DFT results

scalar-relativistic LDA gives the isolated neutral Se–Xe diatomic system (lowest electronic state found, head-on collision, vs. center-of-mass energy) (remark: not checked against measurements) a turning-point distance for a collision energy of 1 eV of 2.158 angstrom, a turning-point distance for a collision energy of 3 eV of 1.996 angstrom, a turning-point distance for a collision energy of 10 eV of 1.762 angstrom, a turning-point distance for a collision energy of 30 eV of 1.509 angstrom, a turning-point distance for a collision energy of 100 eV of 1.203 angstrom and a turning-point distance for a collision energy of 300 eV of 0.929 angstrom.

scalar-relativistic CCSD(T) predicts that the isolated neutral Cl–Ca diatomic system (lowest electronic state found, head-on collision, vs. center-of-mass energy) (remark: not checked against measurements) has a turning-point distance for a collision energy of 1 eV of 1.791 angstrom, a turning-point distance for a collision energy of 3 eV of 1.714 angstrom, a turning-point distance for a collision energy of 10 eV of 1.539 angstrom, a turning-point distance for a collision energy of 30 eV of 1.282 angstrom, a turning-point distance for a collision energy of 100 eV of 0.964 angstrom and a turning-point distance for a collision energy of 300 eV of 0.714 angstrom.

scalar-relativistic Hartree-Fock gives an isolated pair of neutral Co and Ni atoms (lowest electronic state found, head-on collision, by centre-of-mass energy) (remark: not checked against measurements) a turning-point distance for a collision energy of 3 eV of 1.967 angstrom, a turning-point distance for a collision energy of 10 eV of 1.541 angstrom, a turning-point distance for a collision energy of 30 eV of 1.230 angstrom, a turning-point distance for a collision energy of 100 eV of 0.948 angstrom, a turning-point distance for a collision energy of 300 eV of 0.723 angstrom and a turning-point distance for a collision energy of 1000 eV of 0.523 angstrom.

scalar-relativistic ωB97M-V predicts that the isolated neutral Cu–La diatomic system (lowest electronic state found, head-on collision, vs. center-of-mass energy) (remark: not checked against measurements) has a turning-point distance for a collision energy of 1000 eV of 0.642 angstrom and a turning-point distance for a collision energy of 3000 eV of 0.4591 angstrom.

scalar-relativistic CCSD(T) predicts that an isolated pair of neutral Te and Ta atoms (lowest electronic state found, head-on collision, by centre-of-mass energy) (remark: not checked against measurements; lacks spin-orbit coupling, which matters here) has a turning-point distance for a collision energy of 1 eV of 1.964 angstrom, a turning-point distance for a collision energy of 3 eV of 1.902 angstrom, a turning-point distance for a collision energy of 10 eV of 1.759 angstrom, a turning-point distance for a collision energy of 30 eV of 1.548 angstrom and a turning-point distance for a collision energy of 100 eV of 1.259 angstrom.

scalar-relativistic Hartree-Fock gives an isolated pair of neutral Ca and Sc atoms (lowest electronic state found, head-on collision, by centre-of-mass energy) (remark: not checked against measurements) a turning-point distance for a collision energy of 1000 eV of 0.4822 angstrom and a turning-point distance for a collision energy of 3000 eV of 0.3169 angstrom.

scalar-relativistic ωB97M-V predicts that an isolated pair of neutral Fe and Mo atoms (lowest electronic state found, head-on collision, by centre-of-mass energy) (remark: not checked against measurements) has a turning-point distance for a collision energy of 1000 eV of 0.596 angstrom and a turning-point distance for a collision energy of 3000 eV of 0.4159 angstrom.

scalar-relativistic CCSD(T) gives the isolated neutral Kr–Sb diatomic system (lowest electronic state found, head-on collision, vs. center-of-mass energy) (remark: not checked against measurements) a turning-point distance for a collision energy of 1 eV of 2.799 angstrom, a turning-point distance for a collision energy of 3 eV of 2.304 angstrom, a turning-point distance for a collision energy of 10 eV of 1.872 angstrom, a turning-point distance for a collision energy of 30 eV of 1.552 angstrom, a turning-point distance for a collision energy of 100 eV of 1.215 angstrom and a turning-point distance for a collision energy of 300 eV of 0.937 angstrom.